DFT results

At the r²SCAN ΔSCF on r²SCAN+rVV10 geometries level, a C atom (bonded to 3 H and C) of intact adsorbed EtOH on fluorinated monoclinic HfO2(001) surface with 7.6 bridging F atoms per nm² (coverage 0.95 per nm²) (remark: its lab check passed, but had no case like this; one of several forms of this termination; the surface is metastable, as it has a lower form) shows a C 1s binding energy (referenced to the vacuum level of the adsorbate-free surface, calibrated to one measured line) of 290.95 eV.
According to RPBE//rev-vdW-DF2, the loss of one H atom from adsorbed HCOOH to the Ru(0001) surface, leaving COOH* and H*, at a fluorine precoverage of 11.8 atoms per nm² (1.02 nm² cell) (remark: not checked against measurements) has an energy of reaction with all species adsorbed separately of 1.31 eV.
At the DFT-r2SCAN level, an O atom taking the place of an N dangling-bond atom backed by two Al and one Ga, near the interface of Si3N4 deposited on polar-face Al0.25Ga0.75N (1.0 Å into the Al0.25Ga0.75N from interface 2, the N face, (000-1), of Al0.25Ga0.75N against Si3N4) (remark: one site in one model; shallow levels aren't counted) shows an equilibrium defect charge state across the full band gap of Al0.25Ga0.75N of 0.00 e.
According to DFT-r2SCAN, a Ga atom (bonded to 6 O; 3.80 Å from the defect) at an O vacancy (charge 0; the missing O was bonded to 2 In, 1 Ga and 1 Zn; nearest metals In at 1.7 Å, Ga at 1.8 Å, Zn at 2.2 Å, In at 2.4 Å and In at 3.4 Å) in amorphous multicomponent oxide with In, Ga and Zn cations in a mole ratio of 3:2:1 (remark: such values missed their lab check; a learned potential made the glass) has a ⁷¹Ga NMR quadrupolar coupling parameter C_Q of 14.6 MHz and a quadrupolar asymmetry parameter ηQ of 0.75.
According to LAK ΔSCF on r²SCAN geometries, an O atom (of a hydroxyl; neighbours Ga at 1.96 Å (which has 5 O), Zn at 2.11 Å (5 O); H at 0.981 Å; 0.98 Å from the defect) at interstitial H (charge -1; as a hydroxyl; nearest metals Ga at 2.5 Å, Zn at 2.7 Å, Ga at 2.8 Å, Zn at 2.9 Å and In at 2.9 Å) in amorphous multicomponent oxide with In, Ga and Zn cations in a mole ratio of 1:3:6 (remark: a learned potential made the glass; metals trap two of the electrons, and in HSE06 such forms are almost never as stable as charge +1; includes a lasting rearrangement of the glass; without the cell's charged background, about 0.2 eV higher per unit of positive charge) has an O 1s core-level binding energy shift relative to the O average in the defect-free film of 0.07 eV.
At the rev-vdW-DF2 level, the reaction MoOCl4(g) + Si3H8(g) → MoSi2(s) + SiCl4(g) + 3 H2(g) + H2O(g) (remark: this method missed its lab check, putting depositions too far uphill) shows a reaction energy (electronic) of -4.33 eV, a reaction free energy at 200 °C with each gas at 1 bar of -5.59 eV, a reaction free energy at 300 °C with each gas at 1 bar of -5.85 eV and a reaction free energy at 400 °C with each gas at 1 bar of -6.12 eV.
At the RPBE level, a carbon adatom on palladium (100) (remark: not checked against measurements; the program warned about an electronic state; the slab's magnetism may be an artefact) shows an Eb of the adatom relative to the free atom (negative = bound) of -7.539 eV.
At the ωB97M-V/SMD//B3LYP-D4 level, the first intermediate in the aqueous cleavage of the B-O bond of B(OH)2-OSi(OH)3 (a cluster model of borosilicate glass) by water (2 further explicit waters, in pure water, associative path; at this point: adduct) shows a WBI(B–O_leaving) of 0.84, a net atomic charge of the boron centre from intrinsic atomic orbitals of 0.92 e and a leaving-oxygen IAO charge of -0.90 e.